At the HSE06 on r²SCAN geometries level, an O atom (bonded to 2 In, 1 Ga and 1 Zn; 2.92 Å from the defect) at interstitial H (charge -1; as a hydroxyl; nearest metals Zn at 2.4 Å, Zn at 2.5 Å, In at 2.6 Å, Zn at 3.0 Å and Ga at 3.4 Å) in a-InGaZnO4 (remark: such values missed their lab check; a learned potential made the glass; metals trap two of the electrons, and in HSE06 such forms are almost never as stable as charge +1; the sign means little, as η is near 1) shows an oxygen-17 quadrupolar coupling C_Q of 2.93 MHz.

According to detailed balance with unit sticking on optB88-vdW//rev-vdW-DF2, SiBr3CH3 adspecies on the Si termination of TaSi2(10-12) (remark: the same calculation in rev-vdW-DF2 missed its lab check on binding energies) has a log₁₀ of the desorption rate coefficient in s⁻¹ at 200 °C of 10.7, a log₁₀ of the desorption rate coefficient in s⁻¹ at 300 °C of 11.7 and a log₁₀ of the desorption rate coefficient in s⁻¹ at 400 °C of 12.4.

At the RPBE level, Ti solute at a Σ7 (111) twist boundary in fcc Cu (A = 1.16 nm² per solute) (remark: the same calculation in r2SCAN missed its lab check) shows a segregation energy at the preferred site with respect to the substitutional position in bulk Cu (negative = exothermic) of -0.17 eV.

According to r²SCAN+rVV10, a C atom (in C4H10AlO; bonded to 3 H and C; one of 2 alike) of reacted AlMe2(OiPr) (split into C4H10AlO (on Rh) and CH3 (on Rh)) on bare Rh(111) (coverage 1.01 per nm²) (remark: other products may be lower) has a min. C-H bond distance of 1.09 angstrom, a longest C-H bond distance of 1.10 angstrom, a C–C bond length of 1.51 angstrom and a perpendicular height above the outermost heavy atom of the adsorbate-free substrate of 3.3 angstrom.

According to r²SCAN+rVV10, a substrate-free HfO2 film 8 cation layers thick, cut parallel to the (011) plane of the monoclinic P21/c crystal (1 O adsorbed as peroxide per 37 Å² cell on each surface) (remark: not checked against measurements) has a d_1,2 (cation layers numbered from the surface, mean of both surfaces) of 1.325 angstrom, a d_2,3 (cation layers numbered from the surface, mean of both surfaces) of 2.222 angstrom, a d_3,4 (cation layers numbered from the surface, mean of both surfaces) of 1.499 angstrom and a d_4,5 (cation layers numbered from the surface, mean of both surfaces) of 2.156 angstrom.

According to ωB97X-D3(BJ), the transition state of the gas-phase abstraction Ni(acac)2 + H → Ni(CH3C(O)CHC(CH2)O)(acac) + H2 (quartet path; acac: acetylacetonate) has a length of the C-H bond being cleaved of 1.32 angstrom, a Mayer bond order for the C-H bond being cleaved of 0.51, a length of the forming H–H bond of 0.97 angstrom and a Mayer bond index of the incipient H–H bond of 0.48.

At the transition-state theory on r²SCAN+rVV10 with RPBE's prefactor level, one Cu atom adsorbed on Co(0001) containing 25 at.% Cu in the topmost layer (remark: not checked against measurements; the added element's arrangement is assumed) shows a single-path hopping rate in the most favourable direction at 25 °C of 4.8e+08 s⁻¹, a single-path hopping rate in the most favourable direction at 100 °C of 2.5e+09 s⁻¹, a single-path hopping rate in the most favourable direction at 250 °C of 1.6e+10 s⁻¹ and a single-path hopping rate in the most favourable direction at 400 °C of 4.4e+10 s⁻¹.

According to HSE06-D3//r²SCAN+rVV10, atomic O adsorbed on hydroxylated wurtzite ZnO(10-10), with 3.0 terminal OH, 3.0 bridging OH and 3.0 H2O per nm² (coverage 0.75 per nm², reacted: O2H (with OH from the surface, on Zn)) (remark: not checked against measurements; other products may be lower) has a reactive adsorption energy from the gas (negative if exothermic) of -1.73 eV.

According to HSE06, P substituting for Se (PSe) in GeAsSe (space group Pnna, No. 52) (remark: not checked against measurements) has a photoluminescence linewidth at room temperature for recombination of a conduction-band electron with the defect in charge state 0 of 0.25 eV.

At the PBEsol level, the [001] step on the (110) surface of ruthenium aluminide (RuAl) (space group Pm-3m, No. 221) ((320) vicinal, 10.5 Å terraces, step height 1 layer, no reconstruction, 2nd-lowest-energy edge termination (PBEsol, midpoint μ), min. CN = 8 at Ru, Al deficit 0.5 atoms/period vs bulk + terraces, reported site: Ru with CN = 8 (r_cut = 3.09 Å)) shows an atomic shift from the bulk-truncated position perpendicular to the vicinal plane (positive toward the vacuum) of -0.22 angstrom, a mean signed deviation of bond lengths from their bulk values of -2.0 % and a centre of gravity of the occupied d states referenced to the Fermi energy of -1.85 eV.

At the r²SCAN + Boltzmann transport with a constant relaxation time level, LaIrSi-type BaPtAs (at the r2SCAN equilibrium geometry) (remark: this method missed its lab check on Hall coefficients for a constant mean free path; without dispersion, so weakly bound layers or chains may lie too far apart; the mean Hall coefficient's sign depends on the scattering that is assumed) shows an ordinary Hall coefficient for ωcτ ≪ 1 at 295 K (RH < 0 for electrons) of -1.70 ×10⁻¹⁰ m³/C.

According to B2GP-PLYP-D3(BJ)//ωB97X-D3(BJ), CHClBr⁺ formation from gas-phase CHClBrI (e⁻ + CHClBrI → CHClBr⁺ + I + 2e⁻) (remark: this method's mean absolute error is over its lab check's limit) has a minimum energy thermochemically required for the reaction at 0 K of 10.01 eV.

According to unimolecular rate theory on ωB97M-V//PBE0-D3(BJ), gaseous PhEt (10 Pa in 100 Pa of N2, PhEt: ethylbenzene) (remark: this method missed its lab check on main-group rates; faster routes may be missing) has a log10 of an upper bound on the total one-step unimolecular decomposition rate in s⁻¹ at 100 °C of -27.5, a log10 of an upper bound on the total one-step unimolecular decomposition rate in s⁻¹ at 200 °C of -17.7, a log10 of an upper bound on the total one-step unimolecular decomposition rate in s⁻¹ at 300 °C of -11.3, a log10 of an upper bound on the total one-step unimolecular decomposition rate in s⁻¹ at 400 °C of -6.9 and a temperature for an upper-limit total one-step unimolecular decomposition rate of 0.01 s⁻¹ of 555 °C.

According to r²SCAN+rVV10, the head-to-tail 90° domain wall on (011) in polar orthorhombic (Pca21) Hf0.5Zr0.5O2 (a twin that exchanges b and c, by the operation (-a,c,b), cations ordered in planes that alternate along a) (remark: not checked against measurements) has a domain wall energy of 567.5 mJ/m², a wall-migration barrier for the entire wall advancing one step, each O staying in its own cation tetrahedron of 140.9 mJ/m², a threshold field Eth for barrierless rigid DW displacement at 0 K, O ions remaining in their cation tetrahedra of 14 MV/cm, a ΔP across the domain wall with O confined to its cation tetrahedron of 76.5 μC cm⁻² and an expansion normal to the domain wall of 7 pm.

According to PBE0-D3(BJ)//ωB97X-D3(BJ), the gas-phase dissociative ionization e⁻ + InMe(AsH3) → InMe⁺ + AsH3 + 2 e⁻ (remark: not checked against measurements) has a minimum energy thermochemically required for the reaction at 0 K of 7.44 eV.

According to r²SCAN+rVV10 + SOC, monolayer puckered GeSe (free-standing) containing C_Se (remark: an unsure charge correction; such values missed their lab check) has an E(2+/+) - E_VBM of -0.50 eV, an E_CBM - E(2+/+) of 2.06 eV and a position of the +2/+1 defect transition level relative to E_vac of -5.47 eV.